When pyridine adsorbed on bare TiN(111), ending in Ti (coverage 1.08 per nm², intact) is calculated with r²SCAN+rVV10 (remark: may include a change of the slab's magnetic state; the slab's magnetism is unchecked; the slab's magnetism is probably much exaggerated), the shortest C_ads–Ti_surf bond distance is 2.30 angstrom, the shortest N_ads–Ti_surf bond distance is 2.10 angstrom, the largest-magnitude change in C-C bond length on adsorption (signed) is 0.150 angstrom and the largest change in C–N bond distance upon adsorption is 0.143 angstrom. When CH3CHC adsorbed on Al-terminated γ-TiAl(110) is calculated with rev-vdW-DF2, the smallest bond length between C of the adsorbate and Ti of the surface is 2.03 angstrom, the smallest bond length between C of the adsorbate and Al of the surface is 2.10 angstrom, the max. C-C bond length (adsorbate) is 1.52 angstrom and the r$_{max}$(C–H), adsorbate-internal bonds is 1.11 angstrom.